DFT results

[Boltzmann equation in r2SCAN+U, with Cd's mass set to 40.1] Cu2CdO4 (I41/a), temperature: 300, mass of: Cd, mass: 40.1: Tr(κph)/3 at T = 300 K from the phonon Boltzmann equation at the r2SCAN+U level, with one atomic species assigned a different mass = 11.91 W/mK, phonon thermal conductivity κph in the best heat-conducting direction at 300 K with the mass of one atomic species altered (Boltzmann transport, r2SCAN with a Hubbard U correction) = 14.23 W/mK, lowest directional κL at 300 K (r2SCAN+U, phonon BTE, one element's mass altered) = 10.75 W/mK, r²SCAN+U Boltzmann-transport phonon thermal conductivity anisotropy factor (maximum/minimum) at 300 K with one element's atomic mass altered = 1.32, isotopically pure κ_lat at 300 K (orientational average, phonon BTE, r²SCAN+U, mass substitution on one element) = 12.02 W/mK, average phonon linewidth-to-frequency ratio at 300 K from the r2SCAN+U Boltzmann transport equation with the mass of one element modified = 1.32 %
[DD-RSH-CAM with spin-orbit coupling] orthorhombic CaO₅Sn₂ (Pbam, No. 55): theoretical DD-RSH-CAM direct–fundamental gap difference Eg,dir − Eg = 0.20 eV